PET-OMat-S (machine-learned potential) predicts that Mo2FeGaN (space group P4/mmm, tetragonal) has a bulk elastic modulus of 210 GPa.
Measurements on unstrained AgGaS2 (I-42d) find a bulk modulus of 60 GPa (isothermal, static compression). PBEsol gives AgGaS2 (space group P-4m2) (on the lattice of AgGaSe2) a bulk elastic modulus of 33 GPa.